Computed values

crystal	symmetry	case	method	remark	result
β-Ga$_{2}$O$_{3}$	-	C$_\text{O}$–Li$_\text{i}$	HSE06	C_O–Li_i(+5) may not be converged; the host may rearrange around C_O–Li_i(+5)	E$_{bind}$ (energy released on pairing) for C$_\text{O}^{4+}$ + Li$_\text{i}^{+}$ ⇌ (C$_\text{O}$-Li$_\text{i}$)$^{5+}$ -1.59 eV
ferroelectric orthorhombic HfO$_{2}$	-	Si$_\text{Hf}$–Ta$_\text{Hf}$	HSE06	some electrons of Si_Hf–Ta_Hf(-7) may be the host's own; Si_Hf–Ta_Hf(-7) may not be converged; some electrons of Ta_Hf(-5) may be the host's own; Ta_Hf(-5) may not be converged	E$_{bind}$ (energy released on pairing) for Fermi level at the conduction band minimum -0.83 eV
HfZrO4	Pc	Ta on Hf's site next to a vacancy of Hf, an ordered alloy	HSE06	Ta_Hf–v_Hf(-4) may not be converged; v_Hf can rearrange into a lower defect	E$_{bind}$ (energy released on pairing) for Ta$_\text{Hf}^{0}$ + V$_\text{Hf}^{4-}$ ⇌ (Ta$_\text{Hf}$-V$_\text{Hf}$)$^{4-}$ 0.19 eV
zinc-blende ZnS	-	Al$_\text{Zn}$–H$_\text{i}$	HSE06	-	E$_{bind}$ (energy released on pairing) for Fermi level at the valence band maximum -0.55 eV; E$_{bind}$ (energy released on pairing) for Fermi level in the middle of the gap 0.09 eV; E$_{bind}$ (energy released on pairing) for Fermi level at the conduction band minimum 1.12 eV; E$_{bind}$ (energy released on pairing) for neutral pair from neutral constituents 2.81 eV
alpha-Al$_{2}$O$_{3}$	-	F$_\text{O}$–V$_\text{Al}$	HSE06	v_Al can rearrange into a lower defect	E$_{bind}$ (energy released on pairing) for Fermi level in the middle of the gap 1.83 eV; E$_{bind}$ (energy released on pairing) for Fermi level at the conduction band minimum 0.66 eV; E$_{bind}$ (energy released on pairing) for neutral pair from neutral constituents 8.13 eV
rutile SnO2	P42/mnm	N on O's site next to N on O's site	HSE06	-	E$_{bind}$ (energy released on pairing) for N$_\text{O}^{0}$ + N$_\text{O}^{3+}$ ⇌ (N$_\text{O}$-N$_\text{O}$)$^{3+}$ 3.44 eV; E$_{bind}$ (energy released on pairing) for N$_\text{O}^{0}$ + N$_\text{O}^{2+}$ ⇌ (N$_\text{O}$-N$_\text{O}$)$^{2+}$ 2.57 eV; E$_{bind}$ (energy released on pairing) for N$_\text{O}^{0}$ + N$_\text{O}^{0}$ ⇌ (N$_\text{O}$-N$_\text{O}$)$^{0}$ -0.01 eV; E$_{bind}$ (energy released on pairing) for N$_\text{O}^{-}$ + N$_\text{O}^{0}$ ⇌ (N$_\text{O}$-N$_\text{O}$)$^{-}$ 0.07 eV; E$_{bind}$ (energy released on pairing) for N$_\text{O}^{-}$ + N$_\text{O}^{-}$ ⇌ (N$_\text{O}$-N$_\text{O}$)$^{2-}$ -0.25 eV
wurtzite GaN	P6$_{3}$mc	Zn$_\text{Ga}$–V$_\text{Ga}$	HSE06	Zn_Ga–v_Ga(0) can rearrange into a lower defect; the host may rearrange around Zn_Ga–v_Ga(0); Zn_Ga–v_Ga can rearrange into a lower defect	E$_{bind}$ (energy released on pairing) for Zn$_\text{Ga}^{-}$ + V$_\text{Ga}^{+}$ ⇌ (Zn$_\text{Ga}$-V$_\text{Ga}$)$^{0}$ 0.84 eV
4H-SiC	-	Si$_\text{C}$–Si$_\text{C}$	HSE06	-	E$_{bind}$ (energy released on pairing) for Si$_\text{C}^{+}$ + Si$_\text{C}^{+}$ ⇌ (Si$_\text{C}$-Si$_\text{C}$)$^{2+}$ 1.32 eV; E$_{bind}$ (energy released on pairing) for Si$_\text{C}^{0}$ + Si$_\text{C}^{+}$ ⇌ (Si$_\text{C}$-Si$_\text{C}$)$^{+}$ 0.90 eV; E$_{bind}$ (energy released on pairing) for Si$_\text{C}^{0}$ + Si$_\text{C}^{0}$ ⇌ (Si$_\text{C}$-Si$_\text{C}$)$^{0}$ 0.08 eV